Computed values

| Formula | Space group | Case | Method | Remark | Result |
|---|---|---|---|---|---|
| HfTi5NbN7 | Imm2 | - | DFT-PBEsol | - | ΔH<sub>f</sub> -1.80 eV atom⁻¹ |
| Al<sub>5</sub>Cu<sub>2</sub>AgCo<sub>2</sub> | Cm | (010) facet, 6.0 Å slab | DFT-HSE06 | - | E<sub>vac</sub> − E<sub>F</sub> 4.53 eV |
| Rh<sub>8</sub>AgW<sub>3</sub> | P1 | near configuration | vdW-DF3-opt1 | doubtful: it includes the strain energy of another functional's geometry | pair interaction energy (negative = attractive) -0.115 eV |
| AgAlTe2 | I-42d | Pt substituting for Ag, 1 in 8 | DFT-HSE06 | - | calculated gap between the highest occupied and lowest unoccupied levels 0.858 eV; total spin magnetic moment of the cell 1 μ_B; maximum local spin moment 0.472 μ_B |
| Y<sub>6</sub>CSe<sub>5</sub> | C2/m | (010) facet, 17.8 Å slab | DFT (LDA) | - | calculated VBM–CBM gap 0.00 eV |
| Lu<sub>2</sub>O<sub>2</sub>Se (lutetium oxyselenide) | P-3m1 | (11-20) facet, 3.7 Å slab | TM | doubtful: it includes the strain energy of another functional's geometry | E<sub>surf</sub> 1.22 J/m2 |
| Mn<sub>2</sub>GeBr<sub>6</sub> | C2/m | 2D sheet, 1-layer-thick film | rVV10 | - | electron effective mass m* 1.58 m_0 |
| Bi<sub>2</sub>Sb<sub>4</sub>SeTe<sub>8</sub> | Cm | 2D sheet, 2-layer-thick film | HSE06+D3 | - | calculated direct band gap 0.846 eV |
| Sc3PdGaSn | I4/mmm | - | OFR2 | - | near-Fermi-level density of states (DOS, window half-width ≈ 0.4 eV) 0.752 states/eV per atom |
| TiHfTe<sub>4</sub> | P2/m | Bi<sub>Hf</sub>, 1-in-4 replacement | HSEsol | - | near-Fermi-level density of states (DOS, window half-width ≈ 0.4 eV) 0.190 states/eV per atom |
| Y<sub>8</sub>Si<sub>3</sub>PTe<sub>4</sub> | R-3m | Te<sub>Si</sub><sup>0</sup>, 32 atoms/cell | DFT-r2SCAN | - | near-Fermi-level density of states (DOS, window half-width ≈ 0.4 eV) 0.273 states/eV per atom |
| CsRbS2 | Imm2 | Se substituting for S, 12.5% Se | M08-SO | - | calculated largest energy gap near the Fermi level 4.022 eV; calculated gap between the highest occupied and lowest unoccupied levels 4.022 eV |
| Au8Ag3Al2 | Cmmm | (010) surface, 7.5 Å film | MACE-MPA-0 (machine-learned potential) | - | E<sub>surf</sub> 0.93 J/m2 |
| Pt<sub>2</sub>TiZrSi<sub>2</sub> | R3m | - | HSE12s | - | calculated direct band gap 1.988 eV |
| SnGe<sub>6</sub>Si | I-4 | Pb<sub>Ge</sub> (site 2 of 3), 1-in-24 replacement | DFT (LDA) | doubtful: it includes the strain energy of another functional's geometry | substitutional energy 0.73 eV |
| Ta<sub>2</sub>Si (ditantalum silicide) | I4/mcm | Pt<sub>Si</sub>, 1-in-8 replacement | DFT-HSE06 | - | substitutional energy 0.28 eV |
| In<sub>4</sub>Ag<sub>4</sub>Se<sub>3</sub>S<sub>5</sub> | P1 | - | DFT-HSE06 | - | mass per unit volume 5.133 g cm⁻³; average nearest-neighbor distance 2.520 Å; unit cell dimension a 6.869 Å; cell parameter along the b axis 7.171 Å; unit cell dimension c 8.459 Å; average distance d<sub>avg</sub> from S to the 4 nearest atoms 2.530 Å |
| TiGeN<sub>2</sub>O | Cc | - | DFT-HSE06 | - | calculated direct band gap 4.072 eV |
| Cu3Au-type Cu<sub>3</sub>Pt | - | (111) facet, 10.6 Å slab | DFT (LDA) | - | near-Fermi-level density of states (DOS, window half-width ≈ 0.2 eV) 0.403 states/eV per atom |
| Sn<sub>3</sub>Sr<sub>2</sub>O<sub>8</sub> | C2/m | - | MACE-MPA-0 (machine-learned potential) | - | Debye temperature from elastic constants 368.2 K |
| Ni<sub>2</sub>PtCo<sub>3</sub>Fe<sub>4</sub> | Amm2 | (010) facet, 7.2 Å slab | DFT-r2SCAN | - | calculated VBM–CBM gap 0.00 eV |
| Mg6Sn2O | P-3m1 | - | DFT-r2SCAN | - | Debye temperature from elastic constants 335.8 K |
| Al<sub>7</sub>La<sub>2</sub>Mg | P-4m2 | Si<sub>Al</sub> (site 2 of 5), 1-in-28 replacement | PET-OMAD-S (machine-learned potential) | - | substitutional energy 0.10 eV |
| 2H-YCuO2 | P63/mmc | W substituting for Cu, 1 in 8 | AM05 | - | total spin magnetic moment of the cell 1 μ_B; maximum local spin moment 0.815 μ_B |
| Au<sub>5</sub>Sr<sub>4</sub>Ge<sub>3</sub> | Cm | In<sub>Au</sub> (site 4 of 5), 1-in-15 replacement | DFT-HSE06 | - | substitutional energy 0.46 eV |
| NiAs-type niobium(II) sulfide | - | (10-10) facet, 8.5 Å slab | HSE12s | doubtful: it includes the strain energy of another functional's geometry | E<sub>surf</sub> 1.02 J/m2 |
| Ni<sub>2</sub>TiSi<sub>3</sub> | I4/mmm | (101) facet, 11.0 Å slab | r2SCAN+rVV10 | - | near-Fermi-level density of states (DOS, window half-width ≈ 0.2 eV) 0.423 states/eV per atom |
| In2Al2BP5 | Cm | - | DFT (LDA) | - | calculated VBM–CBM gap 0.61 eV |
| ZrCo2Ni4 | I4/mmm | (101) surface, 3.7 Å film | HISS | - | magnetization M 0.93 μB/atom |
| ZnKP | P6<sub>3</sub>/mmc | (11-20) facet, 6.1 Å slab | DFT-HSE06 | - | ionization potential (IP) 4.33 eV |
| MgCN<sub>2</sub> (magnesium carbodiimide) | R-3m | Pb<sub>Mg</sub>, x_Pb = 12.5% | r2SCAN+SOC | - | calculated largest energy gap near the Fermi level 2.979 eV; calculated gap between the highest occupied and lowest unoccupied levels 2.979 eV |
| Al<sub>3</sub>FeLa<sub>3</sub>Si<sub>2</sub> | P-62m | (10-10) facet, 6.1 Å slab | PET-OMat-S (machine-learned potential) | - | E<sub>surf</sub> 0.98 J/m2 |